Computed values

Formula & Symmetry & Functional & Remark & Result \\
\hline
orthorhombic WMnB₄ & Immm, orthorhombic & r²SCAN & - & density of electronic states g(E) within roughly 0.4 eV on either side of the Fermi level 0.387 states/eV per atom; spin polarization near the Fermi level 26.13 %; maximum phonon frequency at Γ (simulation cell) 860.0 cm^-1; largest on-site spin moment 3.475 μB \\
tetragonal ZrScGe₂As₂ & P4mm, tetragonal & LDA & - & density of electronic states g(E) within roughly 0.4 eV on either side of the Fermi level 0.527 states/eV per atom \\
TaNb3AsP3 & Cm & SOGGA & - & density of electronic states g(E) within roughly 0.4 eV on either side of the Fermi level 0.226 states/eV per atom; enthalpy of mixing ΔH_mix from the Cm end members Nb₄AsP₃ and Ta₄AsP₃ -0.037 meV atom⁻¹ \\
trigonal ordered Ba₀.₂₅Sr₁.₇₅Au & P3m1, trigonal & r²SCAN & - & density of electronic states g(E) within roughly 0.4 eV on either side of the Fermi level 0.742 states/eV per atom; maximum phonon frequency at Γ (simulation cell) 110.9 cm^-1; enthalpy of mixing ΔH_mix from the P3̄m1 end members Ba₂Au and Sr₂Au 2.340 meV atom⁻¹ \\
orthorhombic ordered Hf₀.₅Ti₂.₅In & Cmmm, orthorhombic & HSE & doubtful: the average over energy may be far from the value at the Fermi level itself, and can even change the other way & density of electronic states g(E) within roughly 0.4 eV on either side of the Fermi level 0.650 states/eV per atom \\
orthorhombic Pd₃Cu₃V₂ & C222, orthorhombic & PBEsol+SOC & not the ground state & density of electronic states g(E) within roughly 0.4 eV on either side of the Fermi level 0.951 states/eV per atom; largest on-site spin moment 0.887 μB; largest magnitude of the atomic orbital moment μ_L 0.008 μB \\
orthorhombic WMo₂Nb & Ama2, orthorhombic & vdW-DF3-opt2 & - & density of electronic states g(E) within roughly 0.4 eV on either side of the Fermi level 0.756 states/eV per atom; enthalpy of mixing ΔH_mix from the Pm3̄n end members Nb₃W and Mo₃W -27.39 meV atom⁻¹ \\
tetragonal Co₂Zn₂N & P4/mmm, tetragonal & r²SCAN+rVV10 & - & density of electronic states g(E) within roughly 0.4 eV on either side of the Fermi level 0.554 states/eV per atom; spin polarization near the Fermi level -38.92 %; largest on-site spin moment 0.882 μB \\